Computed values

K₃NaCl₄ (Pm-3m)
functional: r2SCAN
optical dielectric constant: 2.28
minimum optical vibrational frequency: 15 1/cm
ω_max(Γ) with LO–TO splitting: 225 1/cm
ν(Na) for oscillation in unison with its own images: 81 1/cm

MgCuSb (F-43m)
functional: HSE06
calculated electronic band gap: 0.81 eV

Pd₃CdPbS₂ (R-3m)
functional: phonons alone in PBEsol, at 300 K
300 K mean free path of conduction electrons: 9.6 nm

KTaTe₂ (P-6m2)
functional: r2SCAN
clamped-ion permittivity ε_∞ computed with the r2SCAN functional: 12.01

In₃PO₄ (P6₃)
functional: r2SCAN+rVV10 with independent particles and HSE06's gap
high-frequency dielectric constant ε_∞ in the independent-particle approximation: 7.69
polarization-dependent absorption edge shift: 0.01 eV
theoretical maximum solar cell efficiency for a film 500 nm thick: 8.8 %
α at λ = 589 nm: 17.97 per μm

Pd₃GaAl₅ (P3m1)
functional: r2SCAN
total magnetic moment per atom: 0.00 μ_B/atom

IrI₄F₂ (I4/mmm)
functional: rev-vdW-DF2
calculated electronic band gap: 0.00 eV

K₂PbO₂ (P-1)
functional: r2SCAN+rVV10
density: 4.84 g/cm3
ΔE vs. competing phases: -8 meV per atom
crystal binding energy relative to isolated atoms: 3.57 eV/atom

CaMgMo₂O₈ (P-3m1)
functional: r2SCAN
remark: without LO-TO splitting
highest optical phonon frequency at Γ: 969 1/cm

Cs₂Lu₂Sn₃O₁₀ (Cmcm)
functional: r2SCAN
total magnetic moment per atom: 0.00 μ_B/atom

Tl₂TeO₃ (C2)
functional: r2SCAN
maximum eigenvalue of the hole effective-mass tensor: 11.41 m₀
DOS effective mass m_d* for holes: 8.39 m₀
splitting between the top two valence bands at the VBM: 0.17 eV
minimum VB1–VB2 splitting over states near the VBM: 0.09 eV
mean effective mass ratio max(m_e*, m_h*)/min(m_e*, m_h*): 2.09
averaged effective mass of the heavier carrier type (electron or hole): 3.02 m₀

PdBeAs (P4/nmm)
functional: r2SCAN
volume per atom: 14.1 Å³ per atom

Li₂HCl₃ (R-3m)
functional: vdW-DF-cx
density: 1.94 g/cm3
ΔE vs. competing phases: 30 meV per atom

GaAsO4 (I-4)
functional: r2SCAN
density: 3.57 g/cm3
ΔE vs. competing phases: 15 meV per atom
crystal binding energy relative to isolated atoms: 4.48 eV/atom
lab value: GaAsO4 (hexagonal, P3121): density = 4.2 g/cm³

MgNi2As2 (I4/mmm)
functional: r2SCAN
total magnetic moment per atom: 0.00 μ_B/atom

Cs₂PO₃ (C2/m)
functional: r2SCAN
formation energy from the elements: -2.25 eV/atom

PON (Pnma)
functional: HSE06
calculated electronic band gap: 5.36 eV

MgIn₂Te₄ (I-42m)
functional: r2SCAN+rVV10
calculated Kane energy E_P of the lowest direct interband transition: 4.25 eV
calculated blueshift of the optical absorption onset from the electronic band gap: 0.14 eV

thenardite (Na₂SO₄) (Fddd)
functional: r2SCAN+rVV10
frequency of the lowest Γ-point optical mode: 85 1/cm
ω_max(Γ) with LO–TO splitting: 1204 1/cm

SrTa₂V₂O₁₁ (Cm)
functional: r2SCAN
total magnetic moment per atom: 0.00 μ_B/atom

Ba3ZrTi2O9 (Cm)
functional: HSE06
calculated smallest direct band-gap energy E_g,dir: 3.90 eV

LiSbTeO6 (R3)
functional: r2SCAN
formation energy from the elements: -1.43 eV/atom

ReOs₃ (P6₃/mmc)
functional: linear response in PBEsol
electron-phonon coupling constant λ: 0.35

RbHg(CO₃)F (P-6)
functional: HSE06
calculated smallest direct band-gap energy E_g,dir: 4.52 eV

MgZnO₂ (I4₁/amd)
functional: HSE06
total magnetic moment per atom: 0.00 μ_B/atom

Lu₇HfCu₈Si₈ (P-3m1)
functional: r2SCAN
density: 8.67 g/cm3
ΔE vs. competing phases: 18 meV per atom
crystal binding energy relative to isolated atoms: 5.04 eV/atom
DOS at E_F: 0.50 per eV per atom

AgNbMoO₆ (Ima2)
functional: r2SCAN with independent particles and HSE06's gap, at 589 nm
refractive-index anisotropy Δn at 589 nm (when below the direct energy gap): 0.247
n at 589 nm (for ħω < direct E_g): 2.24

AgScS2 (R-3m)
functional: r2SCAN, of the electrons alone
optical refractive index: 2.817
optical anisotropy Δn: 0.131

Na₂TiSe₃ (C2/m)
functional: HSE06
calculated electronic band gap: 1.54 eV

Rb2NaSbF6 (Fm-3m)
functional: r2SCAN
calculated volume deformation potential a_V of the bandgap: -0.66 eV
bandgap shift per unit pressure: 16.3 meV per GPa
calculated direct-gap volume deformation potential a_V: -0.68 eV

LiBaAs (P-6m2)
functional: r2SCAN+rVV10
formation energy from the elements: -1.15 eV/atom

H₂OF₃ (C2)
functional: the Bethe-Salpeter equation for an X-ray absorption spectrum (on r2SCAN's bands)
O K-edge XANES first-peak cross section (BSE): 7.096 Mb